C dangling bond (three Si back bonds) near the interface of SiO2 with the polar faces of 4H-SiC, 0.8 Å into the 4H-SiC from interface 2, the C face, (000-1), of 4H-SiC against SiO2, total charge 0, reaction: C• + NH3 → C-NH2 + H by DFT-r2SCAN (remark: one path at one site in one model; not checked against measurements) -> ΔE‡ (forward) 1.87 eV, reverse barrier 0.70 eV, energy difference between final and initial states, E_f − E_i 1.17 eV
oxygen vacancy (V_O) in the vicinity of the SiO2/Si(110) interface, 0.1 Å into the Si from interface 1, total charge 0, reaction: Si-Si + H2 → Si-H + H-Si by HISS (remark: one path at one site in one model; not checked against measurements) -> ΔE‡ (forward) 2.32 eV, reverse barrier 2.68 eV, energy difference between final and initial states, E_f − E_i -0.36 eV
ordinary bond between two As atoms in the near-interface region of Al2O3 on (001)-oriented, As-terminated In0.5Ga0.5As, 1.2 Å into the In0.5Ga0.5As from interface 2, the lower As-terminated (001) face of In0.5Ga0.5As against Al2O3, total charge 0, reaction: among the atoms of As-As + HF, a step that breaks As-H, As-As and Al-F and forms As-As, As-H, Al-O, Al-F, O-Al and Al-F by HISS (remark: one path at one site in one model; a more direct path may be much lower; not checked against measurements) -> ΔE‡ (forward) 1.24 eV, reverse barrier 2.21 eV
O vacancy near the interface of monoclinic HfO2(001) on amorphous SiO2, 0.8 Å into the monoclinic HfO2 from interface 2, total charge +2, reaction: H in the O vacancy + H on a nearby anion → the vacancy + H2 by HISS (remark: one path at one site in one model; not checked against measurements) -> ΔE‡ (forward) 1.40 eV, reverse barrier 0.09 eV, energy difference between final and initial states, E_f − E_i 1.31 eV